Within r²SCAN+rVV10 on rescaled r²SCAN geometries, N trapped at a vacancy of Ni in NiSi2 (Fm-3m) (N next to 3 Si) (remark: not checked against measurements) is found to have a ZPE-uncorrected E_bind(N_i–vacancy) with attraction taken as positive of 1.24 eV and an energy released when the vacancy captures an interstitial N atom (positive if exothermic, with r²SCAN zero-point correction) of 1.24 eV.
The bound N–vacancy pair, with the vacancy on the B site, in B2 Ti1 (P6/mmm, #191) (N coordinated by 3 B) was studied in PBEsol on rescaled r²SCAN geometries (remark: not checked against measurements), where its ZPE-uncorrected E_bind(N_i–vacancy) with attraction taken as positive equals 5.16 eV and its energy released when the vacancy captures an interstitial N atom (positive if exothermic, with r²SCAN zero-point correction) equals 5.21 eV.